the O impurity in a Σ5(001) twist boundary of FCC Rh (GB solute coverage = 1.38 atoms nm⁻²) was studied in DFT (PBEsol) (remark: the same calculation in r2SCAN missed its lab check), where its most negative segregation energy among the sites, from the most stable site in bulk Rh (negative = attractive) equals -1.14 eV. in-plane N diffusion at the Rh(111)/TiN(111) coincidence interface (Ti-terminated TiN) (16:13 lattice match, 13.9° rotation, strains of -0.4% and -0.4% in TiN) was studied in r2SCAN meta-GGA (remark: this method missed its lab check; an idealized interface), where its ΔE$_{seg}$ (reference: most stable solute site in bulk Rh, negative = segregation favored) equals -2.04 eV.